{"formula": "trigonal Cs3AcV2O8", "sg": "#164", "xc": "r²SCAN shifted to the HSE06 gap", "static index of refraction (electronic only)": 1.82, "electronic dielectric constant": 3.32, "n(589 nm)": 1.86, "birefringence Δn at long wavelengths": 0.033, "optical birefringence at 589 nm": 0.034, "reciprocal dispersive power": 32}
{"formula": "monoclinic PtGe2Te2Se2", "sg": "#12", "xc": "r²SCAN+rVV10 shifted to the HSE06 gap", "static index of refraction (electronic only)": 4.33, "electronic dielectric constant": 18.8, "n(589 nm)": 4.80, "birefringence Δn at long wavelengths": 1.352, "optical birefringence at 589 nm": 0.796, "direct absorption onset at α = 1 μm⁻¹ [eV]": 0.57}
{"formula": "orthorhombic CrSeI", "sg": "#63", "xc": "r²SCAN+rVV10 shifted to the HSE06 gap", "static index of refraction (electronic only)": 2.95, "electronic dielectric constant": 8.69, "n(589 nm)": 3.05, "birefringence Δn at long wavelengths": 0.809, "optical birefringence at 589 nm": 0.853, "direct absorption onset at α = 1 μm⁻¹ [eV]": 1.09}
{"formula": "Pt(HF2)F4", "sg": "C2/m", "xc": "r²SCAN+rVV10 shifted to the HSE06 gap", "static index of refraction (electronic only)": 1.89, "electronic dielectric constant": 3.59, "n(589 nm)": 2.49, "birefringence Δn at long wavelengths": 0.385, "optical birefringence at 589 nm": 0.935, "direct absorption onset at α = 1 μm⁻¹ [eV]": 2.10}
{"formula": "triclinic C16H20O3", "sg": "#2", "xc": "r²SCAN+rVV10 shifted to the HSE06 gap", "static index of refraction (electronic only)": 1.78, "electronic dielectric constant": 3.15, "n(589 nm)": 1.87, "birefringence Δn at long wavelengths": 0.420, "optical birefringence at 589 nm": 0.590, "direct absorption onset at α = 1 μm⁻¹ [eV]": 2.96}
{"formula": "triclinic Cd2CP2O6Cl2·5H2O", "sg": "#2", "xc": "r²SCAN+rVV10 shifted to the HSE06 gap", "static index of refraction (electronic only)": 1.64, "electronic dielectric constant": 2.70, "n(589 nm)": 1.66, "birefringence Δn at long wavelengths": 0.072, "optical birefringence at 589 nm": 0.077, "reciprocal dispersive power": 58}
{"formula": "monoclinic Sm2MnTiO6", "sg": "#14", "xc": "r²SCAN+U shifted to the HSE06 gap", "static index of refraction (electronic only)": 2.16, "electronic dielectric constant": 4.68, "n(589 nm)": 2.24, "birefringence Δn at long wavelengths": 0.048, "optical birefringence at 589 nm": 0.054, "reciprocal dispersive power": 18}
{"formula": "trigonal ordered Cs0.5Rb0.5Se0.5S0.5", "sg": "#156", "xc": "r²SCAN+rVV10 shifted to the HSE06 gap", "static index of refraction (electronic only)": 1.86, "electronic dielectric constant": 3.46, "n(589 nm)": 1.93, "birefringence Δn at long wavelengths": 0.244, "optical birefringence at 589 nm": 0.283, "direct absorption onset at α = 1 μm⁻¹ [eV]": 2.71}
{"formula": "monoclinic Al(NH3)2F3", "sg": "#12", "xc": "r²SCAN+rVV10 shifted to the HSE06 gap", "static index of refraction (electronic only)": 1.46, "electronic dielectric constant": 2.12, "n(589 nm)": 1.46, "birefringence Δn at long wavelengths": 0.020, "optical birefringence at 589 nm": 0.020, "reciprocal dispersive power": 110}
{"formula": "triclinic AgGaIBr3", "sg": "#1", "xc": "r²SCAN+rVV10 shifted to the HSE06 gap", "static index of refraction (electronic only)": 1.95, "electronic dielectric constant": 3.80, "n(589 nm)": 2.01, "birefringence Δn at long wavelengths": 0.059, "optical birefringence at 589 nm": 0.070, "reciprocal dispersive power": 22}
{"formula": "cubic Bi2MgSe4", "sg": "#227", "xc": "r²SCAN shifted to the HSE06 gap+SOC", "static index of refraction (electronic only)": 3.35, "electronic dielectric constant": 11.3, "n(589 nm)": 4.59, "direct absorption onset at α = 1 μm⁻¹ [eV]": 1.87, "computed absorption edge offset above Eg [eV]": 0.56, "direct absorption onset at α = 10 μm⁻¹ [eV]": 1.97}
{"formula": "tetragonal Ra2ZrSe4", "sg": "#139", "xc": "r²SCAN+rVV10 shifted to the HSE06 gap", "static index of refraction (electronic only)": 2.72, "electronic dielectric constant": 7.37, "n(589 nm)": 3.32, "birefringence Δn at long wavelengths": 0.119, "optical birefringence at 589 nm": 0.149, "direct absorption onset at α = 1 μm⁻¹ [eV]": 1.21}
{"formula": "orthorhombic Sr2CrO4", "sg": "#62", "xc": "r²SCAN+U shifted to the HSE06 gap", "static index of refraction (electronic only)": 1.91, "electronic dielectric constant": 3.63, "n(589 nm)": 1.95, "birefringence Δn at long wavelengths": 0.099, "optical birefringence at 589 nm": 0.111, "reciprocal dispersive power": 24}
{"formula": "orthorhombic C2H10BGa", "sg": "#19", "xc": "r²SCAN+rVV10 shifted to the HSE06 gap", "static index of refraction (electronic only)": 1.64, "electronic dielectric constant": 2.71, "n(589 nm)": 1.67, "birefringence Δn at long wavelengths": 0.028, "optical birefringence at 589 nm": 0.029, "reciprocal dispersive power": 44}
{"formula": "monoclinic UTiCl6", "sg": "#12", "xc": "r²SCAN+U+rVV10 shifted to the HSE06 gap", "static index of refraction (electronic only)": 2.60, "electronic dielectric constant": 6.74, "n(589 nm)": 1.69, "birefringence Δn at long wavelengths": 1.705, "optical birefringence at 589 nm": 1.295, "direct absorption onset at α = 1 μm⁻¹ [eV]": 0.96}
{"formula": "triclinic K4CoP2S8", "sg": "#2", "xc": "r²SCAN+rVV10 shifted to the HSE06 gap", "static index of refraction (electronic only)": 1.97, "electronic dielectric constant": 3.88, "n(589 nm)": 2.02, "birefringence Δn at long wavelengths": 0.165, "optical birefringence at 589 nm": 0.187, "reciprocal dispersive power": 24}